DFT results

We ran rev-vdW-DF2//r²SCAN+rVV10 on the reaction aniline → NHPh* + H* (by N-H scission, on the surface's metal atoms) on Ru(0001)-(2×2)-O (0.25 ML, hcp sites) (1.01 nm² supercell) (remark: r2SCAN+rVV10 missed its lab check on barriers) and found that its activation energy E$_a$ referenced to the adsorbed state is 1.41 eV and its apparent barrier (transition state vs. separated reactants) is -0.13 eV.

We ran transition-state theory on rev-vdW-DF2//r²SCAN+rVV10 on the reaction [C2H5O]* + HfI4 → I* + [C2H5O]HfI3 at a full inhibitor layer of ethanol (bound by EtOH → C2H5O* + ½ H2; 6.7 per nm²), less one molecule per cell, on bare W(110) (1.48 nm² cell, gas at 10 Pa) (remark: not checked against measurements; a lower path may exist; from a constrained structure, not a true saddle; the reference layer relaxed to a lower form; the top may be a constrained point on the way into the layer; with estimated vibrations) and found that its log10 k$_{fwd}$ (k$_{fwd}$ in s⁻¹, adsorbed reactant) at 250 °C is -5.9.

We ran r²SCAN+rVV10//rev-vdW-DF2 on dissociation of adsorbed CH$_2$C(CH$_2$)NH$_2$ into CH$_2$C(CH$_2$)NH* and H* on Al-terminated θ-CuAl$_2$(001) (remark: the same calculation in rev-vdW-DF2 missed its lab check) and found that its barrier height from the adsorbed reactant to the transition state is 1.00 eV.

When the reaction RhO(Cp)* → RhO* + (Cp)* on Rh(211) is calculated with r²SCAN+rVV10//rev-vdW-DF2 (remark: the same calculation in rev-vdW-DF2 missed its lab check; a bond is so stretched that an adsorbate may be little more than its pieces; the saddle has no imaginary mode on a rigid slab; the slab's lower magnetic state isn't used), the barrier height from the adsorbed reactant to the transition state is 0.32 eV.